Compound & Space group & System & Method & Remark & Total magnetic moment per atom [μ_B/atom] & experimental value \\
\hline
tetragonal Fe1 Rh1 Si2 & P4/mmm, #123 & constrained to the FeCoSi₂ lattice & mBEEF & - & 0.26 & - \\
β-MnB & - & +1% (100) biaxial strain & PBEsol & - & 0.88 & unstrained MnB (Pnma): saturation moment per atom 0.96 μB (0 K) \\
BaNi3O4 & Cmmm & - & HSE06 & - & 0.25 & - \\
monoclinic Br2 F2 K2 Ni1 & C2/m, #12 & - & r2SCAN+rVV10 & - & 0.29 & - \\
VPd2Pt & P4/mmm & - & MS-B86bl & - & 0.30 & - \\
trigonal Ir2 Ni1 & P3̄m1, #164 & +2% [112̄0] uniaxial strain & HSE06 & - & 0.32 & - \\
cubic Cu1 Mn3 & Pm3̄m, #221 & - & optB88-vdW & - & 0.29 & - \\
tetragonal Fe2 Pt3 & I4/mmm, #139 & - & PBEsol+SOC & - & 1.36 & - \\
tetragonal Fe1 Pd1 Zr4 & P4/mmm, #123 & - & r2SCAN+rVV10 & - & 0.20 & - \\
orthorhombic Co1 Pt1 Ru1 W1 & Pmmm, #47 & - & WC & - & 0.13 & - \\
K2MoCl4Br2 & I4/mmm & - & HISS & - & 0.22 & - \\
hexagonal Cu1 Ni1 Ta1 & P6₃/mmc, #194 & constrained to the TaIrNi lattice & SCAN+rVV10 & - & 0.00 & - \\
tetragonal Fe1 Gd1 Mn1 Si2 & I4̄m2, #119 & - & PBEsol+SOC & - & 1.93 & - \\
tetragonal Fe1 Zn2 Zr3 & P4/mmm, #123 & - & HSEsol & doubtful: the run may have ended in a false, metastable or unconverged electronic or spin state & 0.07 & - \\
TiIrPtFe & Pmmm & - & LAK & doubtful & 0.68 & - \\
hexagonal Ir1 Ni2 & P6̄m2, #187 & - & HISS & doubtful: the cell isn't fully relaxed & 0.81 & - \\
trigonal Au2 Co1 In1 Pd1 & P3m1, #156 & - & WC & not the ground state & 0.40 & - \\
monoclinic Fe2 Mg1 O3 & C2/m, #12 & at 3 GPa & r2SCAN+rVV10 & not the ground state & 0.00 & - \\
tetragonal Ag2 Au1 Mn1 S4 & I4̄2m, #121 & +1% biaxial strain in (001), no Poisson relaxation & LDA & - & 0.26 & - \\
RbOsF6 & R-3m & on the lattice of CsOsF6 & r2SCAN & - & 0.38 & - \\
L21 CeAu₂In & - & - & PBEsol & - & 0.12 & - \\
Heusler TiCo₂Sn & - & - & PBEsol & - & 0.50 & saturation moment per atom 0.5 μB (low temperature compared to Tc, SQUID magnetometry) \\
trigonal O6 Ru1 Sr1 Te1 & P312, #149 & -0.8% [0001] uniaxial strain & r2SCAN & - & 0.22 & - \\
CaRuO4 & I41/a & +0.5% biaxial strain in the (001) plane & vdW-DF-cx & - & 0.00 & - \\
orthorhombic Mn1 O2 & Pnnm, #58 & at 4.5 GPa & LDA & - & 0.99 & - \\
Heusler MnPd₂In & - & -0.75% (001) biaxial strain & LDA & - & 0.99 & - \\
LiFeF6 & R-3 & +5.4% shear strain between [0001] and [11-20] & MS-PBEl & - & 0.38 & - \\
trigonal Mo1 Nb1 Se1 Te3 & P3m1, #156 & -3% (0001) biaxial strain & rVV10 & doubtful: two programs disagree under rVV10 & 0.07 & - \\
trigonal Ca3 Eu1 Sn8 & P3̄m1, #164 & - & r2SCAN & - & 0.58 & - \\
Fe2Ni3Pd & P4/mmm & - & LDA & - & 1.20 & - \\
cubic Co2 Fe1 Zn1 & Fm3̄m, #225 & - & PBEsol & - & 1.19 & - \\
orthorhombic Cu1 O3 Si1 & Pmma, #51 & - & HISS & not the ground state & 0.20 & - \\